Calculations on GaNi3La3 (space group Cmcm) with r2SCAN yield an elongation of the Wulff polyhedron of 1.15, a flatness of the Wulff polyhedron of 1.056, a Wulff area fraction of the main facet family of 23 %, a surface energy weighted by Wulff facet area fractions of 0.94 J/m², a formation energy ΔE_f for a 5 nm crystallite of -0.241 eV atom⁻¹ and a Wulff shape sphericity Ψ of 0.96. With r2SCAN, we obtain for ordered Sn0.75Ge0.25 (space group P-4m2) an elongation of the Wulff polyhedron of 1.01, a flatness of the Wulff polyhedron of 1, a Wulff area fraction of the main facet family of 24 %, a surface energy weighted by Wulff facet area fractions of 0.71 J/m², a formation energy ΔE_f for a 5 nm crystallite of 0.215 eV atom⁻¹ and a Wulff shape sphericity Ψ of 0.97. With r2SCAN, we obtain for GaTa3Si (space group Cmmm) an elongation of the Wulff polyhedron of 1.01, a flatness of the Wulff polyhedron of 1.01, a surface energy weighted by Wulff facet area fractions of 2.46 J/m², a formation energy ΔE_f for a 5 nm crystallite of -0.212 eV atom⁻¹ and a Wulff shape sphericity Ψ of 0.95. Calculations on Ni2NaO4 (space group P2/m) with r2SCAN yield an elongation of the Wulff polyhedron of 1.02, a flatness of the Wulff polyhedron of 1.485, a Wulff area fraction of the main facet family of 46 %, a surface energy weighted by Wulff facet area fractions of 0.75 J/m² and a formation energy ΔE_f for a 5 nm crystallite of -1.180 eV atom⁻¹. Calculations on Fe5B6 (space group Cmmm) with r2SCAN yield an elongation of the Wulff polyhedron of 1.1, a flatness of the Wulff polyhedron of 1.08, a surface energy weighted by Wulff facet area fractions of 1.891 J/m² and a formation energy ΔE_f for a 5 nm crystallite of -0.062 eV atom⁻¹. With r2SCAN, we obtain for PtY3 (space group Pnma) an elongation of the Wulff polyhedron of 1.07, a flatness of the Wulff polyhedron of 1.042, a Wulff area fraction of the main facet family of 23 %, a surface energy weighted by Wulff facet area fractions of 1.12 J/m², a formation energy ΔE_f for a 5 nm crystallite of -0.514 eV atom⁻¹ and a Wulff shape sphericity Ψ of 0.97. With r2SCAN+rVV10, we obtain for Bi4ZnLa2 (space group P-4m2) an elongation of the Wulff polyhedron of 1.02, a flatness of the Wulff polyhedron of 1, a Wulff area fraction of the main facet family of 26 %, a surface energy weighted by Wulff facet area fractions of 0.842 J/m², a formation energy ΔE_f for a 5 nm crystallite of -0.579 eV atom⁻¹ and a Wulff shape sphericity Ψ of 0.97. With r2SCAN+U, we obtain for Ga2Sr3O6 (space group I4/mmm) an elongation of the Wulff polyhedron of 1, a flatness of the Wulff polyhedron of 1.16, a Wulff area fraction of the main facet family of 36 %, a surface energy weighted by Wulff facet area fractions of 0.91 J/m², a formation energy ΔE_f for a 5 nm crystallite of -2.629 eV atom⁻¹ and a Wulff shape sphericity Ψ of 0.915. Calculations on Pd2Ni13 (space group P-1) with r2SCAN yield an elongation of the Wulff polyhedron of 1.1, a flatness of the Wulff polyhedron of 1.04, a surface energy weighted by Wulff facet area fractions of 2.033 J/m² and a formation energy ΔE_f for a 5 nm crystallite of 0.287 eV atom⁻¹. Calculations on Ni5Co3 (space group P2/m) with r2SCAN yield an elongation of the Wulff polyhedron of 1.01, a flatness of the Wulff polyhedron of 1.02, a surface energy weighted by Wulff facet area fractions of 2.34 J/m², a formation energy ΔE_f for a 5 nm crystallite of 0.199 eV atom⁻¹ and a Wulff shape sphericity Ψ of 0.92. Calculations on CaFe2O4-type calcium gallate with r2SCAN yield an elongation of the Wulff polyhedron of 1.08, a flatness of the Wulff polyhedron of 1.08, a Wulff area fraction of the main facet family of 36 %, a surface energy weighted by Wulff facet area fractions of 1.34 J/m², a formation energy ΔE_f for a 5 nm crystallite of -2.342 eV atom⁻¹ and a Wulff shape sphericity Ψ of 0.945. With r2SCAN, we obtain for Zr2N (space group P4_2/mnm) an elongation of the Wulff polyhedron of 1.04, a flatness of the Wulff polyhedron of 1, a Wulff area fraction of the main facet family of 42 %, a surface energy weighted by Wulff facet area fractions of 2.07 J/m², a formation energy ΔE_f for a 5 nm crystallite of -1.118 eV atom⁻¹ and a Wulff shape sphericity Ψ of 0.95. Calculations on Cu2Sr4O7 (space group P2_1/c) with r2SCAN+U yield an elongation of the Wulff polyhedron of 1.21, a flatness of the Wulff polyhedron of 1.26, a Wulff area fraction of the main facet family of 38 %, a surface energy weighted by Wulff facet area fractions of 0.87 J/m² and a formation energy ΔE_f for a 5 nm crystallite of -2.114 eV atom⁻¹. Calculations on GaBa3O (space group Pm-3m) with r2SCAN yield an elongation of the Wulff polyhedron of 1, a flatness of the Wulff polyhedron of 1, a surface energy weighted by Wulff facet area fractions of 0.436 J/m², a formation energy ΔE_f for a 5 nm crystallite of -1.184 eV atom⁻¹ and a Wulff shape sphericity Ψ of 0.97. With r2SCAN, we obtain for AlTa2TiC2 (space group P6_3/mmc) an elongation of the Wulff polyhedron of 1.23, a flatness of the Wulff polyhedron of 1, a Wulff area fraction of the main facet family of 47 %, a surface energy weighted by Wulff facet area fractions of 2.486 J/m², a formation energy ΔE_f for a 5 nm crystallite of -0.509 eV atom⁻¹ and a Wulff shape sphericity Ψ of 0.92. Calculations on CoTbSi (space group P4/nmm) with r2SCAN yield an elongation of the Wulff polyhedron of 1, a flatness of the Wulff polyhedron of 2.107, a Wulff area fraction of the main facet family of 49 %, a surface energy weighted by Wulff facet area fractions of 1.19 J/m², a formation energy ΔE_f for a 5 nm crystallite of -0.535 eV atom⁻¹ and a Wulff shape sphericity Ψ of 0.83. Calculations on Tm4GeSe3 (space group I4/mmm) with r2SCAN+rVV10 yield an elongation of the Wulff polyhedron of 1.04, a flatness of the Wulff polyhedron of 1, a surface energy weighted by Wulff facet area fractions of 0.88 J/m², a formation energy ΔE_f for a 5 nm crystallite of -1.669 eV atom⁻¹, a Wulff shape sphericity Ψ of 0.82 and a {001} Wulff area fraction of 30.8 %. Calculations on Rb3Au3Bi2 (space group R-3m) with r2SCAN+rVV10 (remark: with most of the surface rearranged) yield an elongation of the Wulff polyhedron of 1, a flatness of the Wulff polyhedron of 1.79, a Wulff area fraction of the main facet family of 32 %, a surface energy weighted by Wulff facet area fractions of 0.42 J/m², a formation energy ΔE_f for a 5 nm crystallite of -0.293 eV atom⁻¹ and a Wulff shape sphericity Ψ of 0.90. With r2SCAN, we obtain for Ruddlesden–Popper V3Sr4O10 an elongation of the Wulff polyhedron of 1, a flatness of the Wulff polyhedron of 1.467, a Wulff area fraction of the main facet family of 42 %, a surface energy weighted by Wulff facet area fractions of 0.99 J/m², a formation energy ΔE_f for a 5 nm crystallite of -2.941 eV atom⁻¹ and a Wulff shape sphericity Ψ of 0.86. Calculations on Zr2PS (space group R3m) with r2SCAN yield an elongation of the Wulff polyhedron of 1, a flatness of the Wulff polyhedron of 1.118, a Wulff area fraction of the main facet family of 81 %, a surface energy weighted by Wulff facet area fractions of 0.89 J/m², a formation energy ΔE_f for a 5 nm crystallite of -1.463 eV atom⁻¹ and a Wulff shape sphericity Ψ of 0.85. Calculations on In4NiLi (space group I4/mcm) with r2SCAN+rVV10 yield an elongation of the Wulff polyhedron of 1, a flatness of the Wulff polyhedron of 1.05, a Wulff area fraction of the main facet family of 25 %, a surface energy weighted by Wulff facet area fractions of 0.85 J/m², a formation energy ΔE_f for a 5 nm crystallite of -0.066 eV atom⁻¹ and a Wulff shape sphericity Ψ of 0.98. Calculations on Mo2Dy5O12 (space group C2/m) with r2SCAN yield an elongation of the Wulff polyhedron of 1.28, a flatness of the Wulff polyhedron of 1.21, a Wulff area fraction of the main facet family of 53 %, a surface energy weighted by Wulff facet area fractions of 1.24 J/m², a formation energy ΔE_f for a 5 nm crystallite of -3.245 eV atom⁻¹ and a Wulff shape sphericity Ψ of 0.89. With r2SCAN+rVV10, we obtain for La4ON2 (space group R-3m) an elongation of the Wulff polyhedron of 1, a flatness of the Wulff polyhedron of 1.38, a Wulff area fraction of the main facet family of 40 %, a surface energy weighted by Wulff facet area fractions of 0.85 J/m², a formation energy ΔE_f for a 5 nm crystallite of -1.685 eV atom⁻¹ and a Wulff shape sphericity Ψ of 0.90. Calculations on GaZr2 (space group I4/mcm) with r2SCAN yield an elongation of the Wulff polyhedron of 1, a flatness of the Wulff polyhedron of 1.06, a surface energy weighted by Wulff facet area fractions of 1.82 J/m², a formation energy ΔE_f for a 5 nm crystallite of -0.243 eV atom⁻¹ and a Wulff shape sphericity Ψ of 0.97. With r2SCAN+rVV10, we obtain for chalcopyrite BeSnAs2 (space group I-42d) an elongation of the Wulff polyhedron of 1.02, a flatness of the Wulff polyhedron of 1, a Wulff area fraction of the main facet family of 31 %, a surface energy weighted by Wulff facet area fractions of 1.015 J/m², a formation energy ΔE_f for a 5 nm crystallite of -0.082 eV atom⁻¹ and a Wulff shape sphericity Ψ of 0.97. Calculations on La3Ni4P4 (space group Immm) with r2SCAN+rVV10 yield an elongation of the Wulff polyhedron of 1.13, a flatness of the Wulff polyhedron of 1.031, a Wulff area fraction of the main facet family of 32 %, a surface energy weighted by Wulff facet area fractions of 1.37 J/m², a formation energy ΔE_f for a 5 nm crystallite of -1.001 eV atom⁻¹ and a Wulff shape sphericity Ψ of 0.94. With r2SCAN+rVV10, we obtain for Ag3BaSb2 (space group C2/m) an elongation of the Wulff polyhedron of 1.08, a flatness of the Wulff polyhedron of 1.14, a Wulff area fraction of the main facet family of 18 %, a surface energy weighted by Wulff facet area fractions of 0.69 J/m², a formation energy ΔE_f for a 5 nm crystallite of -0.318 eV atom⁻¹ and a Wulff shape sphericity Ψ of 0.94. Calculations on Sc8C3N (space group R-3m) with r2SCAN yield an elongation of the Wulff polyhedron of 1, a flatness of the Wulff polyhedron of 1.177, a surface energy weighted by Wulff facet area fractions of 1.25 J/m² and a formation energy ΔE_f for a 5 nm crystallite of -0.609 eV atom⁻¹. Calculations on Er2CI2 (space group P-3m1) with r2SCAN+D4 yield an elongation of the Wulff polyhedron of 1, a flatness of the Wulff polyhedron of 3.81, a Wulff area fraction of the main facet family of 65 %, a surface energy weighted by Wulff facet area fractions of 0.21 J/m² and a formation energy ΔE_f for a 5 nm crystallite of -1.159 eV atom⁻¹. Calculations on Pt2NiFe (space group P4/mmm) with r2SCAN yield an elongation of the Wulff polyhedron of 1, a flatness of the Wulff polyhedron of 1.02, a surface energy weighted by Wulff facet area fractions of 2.02 J/m², a formation energy ΔE_f for a 5 nm crystallite of -0.084 eV atom⁻¹ and a Wulff shape sphericity Ψ of 0.92. With r2SCAN+rVV10, we obtain for Bi2Pd2Sr (space group P2_1/m) an elongation of the Wulff polyhedron of 1.03, a flatness of the Wulff polyhedron of 1.05, a Wulff area fraction of the main facet family of 22 %, a surface energy weighted by Wulff facet area fractions of 0.809 J/m², a formation energy ΔE_f for a 5 nm crystallite of -0.476 eV atom⁻¹ and a Wulff shape sphericity Ψ of 0.95. Calculations on Mn4Rh2As3 (space group Amm2) with r2SCAN yield an elongation of the Wulff polyhedron of 1.09, a flatness of the Wulff polyhedron of 1.07, a surface energy weighted by Wulff facet area fractions of 1.00 J/m², a formation energy ΔE_f for a 5 nm crystallite of -0.348 eV atom⁻¹ and a Wulff shape sphericity Ψ of 0.92.